| Formula | System | Theory | Remark | (+/−) transition level below the conduction band [eV] |
|---|---|---|---|---|
| Cl on O's site in amorphous InGaZnO4 | mean over sites | HSE06 | a learned potential made the glass; not checked against measurements; some of its traps are shallow in r2SCAN, and may ionise in a larger cell | -0.67 |